{"compound": "6-layer WS2 in AbA BcB AbA CaC AbA BcB stacking", "system": "stacking notation starts at the bottom, capitals mark anions", "method": "r2SCAN+rVV10", "remark": "not checked against measurements", "mean electrostatic potential at layer 2's atoms minus layer 1's (from the bottom) [mV]": -45.6, "electron transfer upward from layer 1 to layer 2 [×10¹² cm⁻²]": 1.65, "mean electrostatic potential at layer 3's atoms minus layer 2's (from the bottom) [mV]": 54.7, "electron transfer upward from layer 2 to layer 3 [×10¹² cm⁻²]": -1.71, "mean electrostatic potential at layer 4's atoms minus layer 3's (from the bottom) [mV]": 54.9, "electron transfer upward from layer 3 to layer 4 [×10¹² cm⁻²]": -1.72}
{"compound": "hydroxylated monoclinic ZrO2(-111), with 4.5 bridging OH per nm²", "system": "reaction O-H* + HfCp(NMe2)3 → O-Hf(C5H5)(NMe2)2* + HNMe2 (first ligand exchange), calculated in a cell of 1.33 square nanometers", "method": "r2SCAN+rVV10", "length of the new Hf-O bond in the product [Å]": 1.95}
{"compound": "4H-SiC", "space_group": "P63mc", "system": "Mg on Si's site next to Ti on Si's site, 4H polytype, charge 0, spin 1, on the quasi-cubic site of Si and the quasi-cubic site of Si, about C1 symmetry, nucleus: Si with 4 C at 1.84 to 1.88 Å, 3.78 Å from the atom with the most spin", "method": "PBEsol on HSE06 geometries", "remark": "the ground state is unsure", "net spin on the atom (in its Voronoi cell) [electrons]": 0.005}
{"compound": "O vacancy with added 2 H near the interface of SiO2 on relaxed Si0.25Ge0.75(001)", "system": "0.0 Å from interface 1 on the amorphous SiO2 side", "method": "r2SCAN", "remark": "one site in one model; shallow levels aren't counted", "stable charge across the gap of Si0.25Ge0.75 [e]": 0.00}